Simulation summary

Task: estimate the r2SCAN result for rhombohedral Al$_3$In$_4$PAs$_6$ in R3m.
Answer: V/N 25.6 Å^3/atom